First-principles data

formula, space group, system, theory, remark, result
ordered Hf0.5Zr0.5O2, No. 7, "H_i-Al_Hf associate, ordered alloy", hybrid DFT (HSE06), -, "pair binding energy (Fermi energy at mid-gap, positive means attraction) 0.80 eV; pair binding energy (Fermi energy at the conduction band edge, positive means attraction) 0.00 eV; pair binding energy (neutral pair from neutral constituents, positive means attraction) 5.02 eV"
Rb2WO4, No. 12, Co_W, r²SCAN with HSE06 band edges, -, no-phonon line energy for hole trapping by the defect in charge state -2 4.79 eV; reorganisation energy λ for hole capture by a centre of charge -2 1.10 eV; average phonon energy for hole capture in charge state -2 59 meV; lower limit of the Huang-Rhys parameter for hole capture at q = -2 18.5; crossing-point barrier for nonradiative multiphonon hole capture by the center in charge state -2 3.12 eV; emission peak energy for radiative hole capture in charge state -2 3.70 eV
BaB2Se6, No. 64, "V_Se, at (x, y, z) = (0.21, 0.19, 0.59), Wyckoff 16g", hybrid DFT (HSE06), -, (+1/+2) level relative to the valence band maximum 0.10 eV; (+1/+2) level's depth below the conduction band minimum 2.61 eV; (0/+1) level relative to the valence band maximum 0.29 eV; donor ionization energy (0/+1) 2.42 eV
Tb2Ti2O5S2, No. 139, "S_O, 2a site at x = 0, y = 0, z = 0, growth conditions giving the lowest defect formation energy", r²SCAN with HSE06 band edges, -, defect formation enthalpy with the Fermi energy at midgap 1.26 eV
chalcopyrite ZnSiP2, No. 122, "Al_Si, defect formation energy minimized over growth conditions", r²SCAN with HSE06 band edges, -, defect formation energy at the valence band maximum (q = 0) 1.08 eV; defect formation energy at the valence band maximum (q = -1) 1.12 eV
Na2MnGeO4, Pc, "(011) surface, ending in half a plane of Na over Na and O, from the bulk band edges", hybrid DFT (HSE06), -, CBM depth below vacuum 1.42 eV
BiSbTe3, No. 10, "Te_Sb, defect formation energy minimized over growth conditions", r²SCAN+rVV10 with HSE06 band edges, further charges may be stable, defect formation enthalpy with the Fermi energy at midgap 0.59 eV
Sc0.25Ti0.75B2, No. 191, statistically disordered mixed crystal, DFT (r2SCAN), -, average Ti–B bond length 2.41 Å; average Sc–B bond length 2.43 Å
Cu2CdIn2Se5, No. 8, -, r²SCAN+rVV10, -, calculated band gap 0.00 eV
HgNpCl5, No. 2, -, r²SCAN+rVV10, -, mean atomic volume 29.8 A^3/atom
kagome Fe3Sn2, -, dilute limit of As doping, DFT (r2SCAN), it replaces Sn, dissolution enthalpy under solute-saturated conditions 0.03 eV; solute-induced volume change -5.4 Å³ per solute atom
Hf2TaSe6, C2/m, -, r²SCAN+rVV10, -, monolayer thickness between outermost atomic centers 3.20 Å; layer strain upon isolation from the bulk 0.0 %; interlayer d-spacing of the bulk 6.36 Å; nearest atom-pair distance across the interlayer gap 3.79 Å
orthorhombic perovskite BiInO3(100) slab, No. 33, O termination above O and Bi, DFT (r2SCAN), -, γ_surf 0.93 J/m2
SrZnSn(PO4)2, No. 2, La_Sr, r²SCAN with HSE06 band edges, -, (0/+1) level relative to the valence band maximum 2.81 eV; donor ionization energy (0/+1) 1.71 eV
BaAs2O6, C2/c, La on Ba's site, r²SCAN with HSE06 band edges, -, number of unpaired electrons in the +1 charge state 0.00; number of unpaired electrons in the 0 charge state 1; number of unpaired electrons in the -1 charge state 0.00
K2AuBi(100) slab, No. 63, K termination above AuBi, r²SCAN+rVV10, -, γ_surf 0.28 J/m2
vlodavetsite (Ca2Al(SO4)2ClF2·4H2O), -, "(101)-oriented surface, a half layer of Cl termination above H", DFT (r2SCAN), -, E − E_VBM of occupied surface states 0.59 eV; depth of empty surface states below the conduction band minimum 0.11 eV; direction-averaged surface stress (tensile positive) 0.6 N/m
KZnSb, P63/mmc, "(10-10) surface, ending in Zn (out of ZnSb) over Sb (out of ZnSb) and 2 K, from the bulk band edges", hybrid DFT (HSE06), -, VBM depth below vacuum 3.00 eV
rock-salt NbC, Fm-3m, dilute V solute on Nb's site, DFT (r2SCAN), with a chemical potential of -1.29 eV for the replaced atom, solution energy relative to the elemental solute -0.75 eV
orpiment (As2S3), -, "Cl_S, reduced coordinates (0.06, 0.71, 0.12), position 4e", hybrid DFT (HSE06), -, (0/+1) level relative to the valence band maximum 1.47 eV; donor ionization energy (0/+1) 1.26 eV; acceptor ionization energy (−1/0) 2.28 eV; (−1/0) level's depth below the conduction band minimum 0.44 eV
CoPt3Se8, No. 166, -, r²SCAN+rVV10, -, monolayer thickness between outermost atomic centers 2.75 Å; layer strain upon isolation from the bulk -1.7 %; interlayer d-spacing of the bulk 5.53 Å; nearest atom-pair distance across the interlayer gap 3.55 Å
Cd2BeO3, Cmc21, "(110) surface, ending in O over Cd and, on the other side, ending in CdBeO over O", DFT (r2SCAN), -, mean surface energy γ 1.00 J/m2; mean tensile surface stress τ (in-plane average) 0.8 N/m
Pd2.25Ni0.75B, No. 62, statistically disordered mixed crystal, DFT (r2SCAN), -, average Ni–B bond length 2.05 Å; average Pd–B bond length 2.17 Å
YRh3B2, P6/mmm, -, DFT (r2SCAN), -, mean atomic volume 13.1 A^3/atom